ordered ZnGa$_{2}$Se$_{2.4}$S$_{1.6}$ [I-42m] was studied in r2SCAN+rVV10, where its donor level depth E$_{C}$ − E$_{D}$ (hydrogenic model) equals 30.5 meV, its donor Bohr radius equals 24.9 angstrom and its static permittivity ε$_{s}$ in the screened Coulomb potential of a point charge equals 9.5.

Within DFT (r2SCAN), KBaZrTaO$_{6}$ [F-43m] is found to have a donor level depth E$_{C}$ − E$_{D}$ (hydrogenic model) of 3.3 meV, a donor Bohr radius of 32.2 angstrom and a static permittivity ε$_{s}$ in the screened Coulomb potential of a point charge of 66.2.

Y$_{2}$Se$_{3}$ [P-3m1] was studied in r2SCAN+rVV10, where its donor level depth E$_{C}$ − E$_{D}$ (hydrogenic model) equals 77.5 meV, its donor Bohr radius equals 7.6 angstrom and its static permittivity ε$_{s}$ in the screened Coulomb potential of a point charge equals 12.1.

Within DFT (r2SCAN), MgTiN2 [Fdd2] is found to have a donor level depth E$_{C}$ − E$_{D}$ (hydrogenic model) of 1.8 meV, a donor Bohr radius of 46.7 angstrom and a static permittivity ε$_{s}$ in the screened Coulomb potential of a point charge of 86.1.

Within DFT (r2SCAN), HfGeO$_{4}$ [I4$_{1}$/amd] is found to have a donor level depth E$_{C}$ − E$_{D}$ (hydrogenic model) of 48.1 meV, a donor Bohr radius of 10.9 angstrom and a static permittivity ε$_{s}$ in the screened Coulomb potential of a point charge of 13.6.

Within DFT (r2SCAN), Mg2TaN3 [Cmcm] is found to have a donor level depth E$_{C}$ − E$_{D}$ (hydrogenic model) of 45.9 meV, a donor Bohr radius of 7.4 angstrom and a static permittivity ε$_{s}$ in the screened Coulomb potential of a point charge of 22.7.

Within DFT (r2SCAN), HgZn$_{2}$Si$_{3}$As$_{6}$ [Fdd2] is found to have a donor level depth E$_{C}$ − E$_{D}$ (hydrogenic model) of 5.1 meV, a donor Bohr radius of 96.8 angstrom and a static permittivity ε$_{s}$ in the screened Coulomb potential of a point charge of 14.6.

ordered ZnIn$_{0.5}$Al$_{0.5}$AsS [P2$_{1}$] was studied in DFT (r2SCAN), where its donor level depth E$_{C}$ − E$_{D}$ (hydrogenic model) equals 16.9 meV, its donor Bohr radius equals 39.4 angstrom and its static permittivity ε$_{s}$ in the screened Coulomb potential of a point charge equals 10.8.

Within DFT (r2SCAN), YBiO$_{4}$ [P2/c] is found to have a donor level depth E$_{C}$ − E$_{D}$ (hydrogenic model) of 12.2 meV, a donor Bohr radius of 24.4 angstrom and a static permittivity ε$_{s}$ in the screened Coulomb potential of a point charge of 24.1.

Ca$_{3}$Mg$_{5}$S$_{8}$ [R-3m] was studied in DFT (r2SCAN), where its donor level depth E$_{C}$ − E$_{D}$ (hydrogenic model) equals 24.8 meV, its donor Bohr radius equals 19.7 angstrom and its static permittivity ε$_{s}$ in the screened Coulomb potential of a point charge equals 14.6.

ordered ZnIn$_{2}$Se$_{3.5}$S$_{0.5}$ [R3m] was studied in DFT (r2SCAN), where its donor level depth E$_{C}$ − E$_{D}$ (hydrogenic model) equals 5.3 meV, its donor Bohr radius equals 91.0 angstrom and its static permittivity ε$_{s}$ in the screened Coulomb potential of a point charge equals 14.9.

Within r2SCAN+rVV10, NaBiSe$_{2}$ [R-3m] is found to have a donor level depth E$_{C}$ − E$_{D}$ (hydrogenic model) of 3.7 meV, a donor Bohr radius of 57.7 angstrom and a static permittivity ε$_{s}$ in the screened Coulomb potential of a point charge of 35.7.

Within r2SCAN+rVV10, Y$_{3}$InSe$_{6}$ [Cmc2$_{1}$] is found to have a donor level depth E$_{C}$ − E$_{D}$ (hydrogenic model) of 92.2 meV, a donor Bohr radius of 5.7 angstrom and a static permittivity ε$_{s}$ in the screened Coulomb potential of a point charge of 13.7.

rock-salt GaN [Fm-3m] was studied in DFT (r2SCAN), where its donor level depth E$_{C}$ − E$_{D}$ (hydrogenic model) equals 1.4 meV, its donor Bohr radius equals 95.5 angstrom and its static permittivity ε$_{s}$ in the screened Coulomb potential of a point charge equals 52.5.

ordered Mg$_{0.2}$Hg$_{0.8}$Se$_{0.1}$S$_{0.9}$ [C2] was studied in r2SCAN+rVV10, where its donor level depth E$_{C}$ − E$_{D}$ (hydrogenic model) equals 16.4 meV, its donor Bohr radius equals 20.2 angstrom and its static permittivity ε$_{s}$ in the screened Coulomb potential of a point charge equals 22.2.

TiV$_{2}$O$_{7}$ [Pa-3] was studied in DFT (r2SCAN), where its donor level depth E$_{C}$ − E$_{D}$ (hydrogenic model) equals 8.9 meV, its donor Bohr radius equals 18.2 angstrom and its static permittivity ε$_{s}$ in the screened Coulomb potential of a point charge equals 44.6.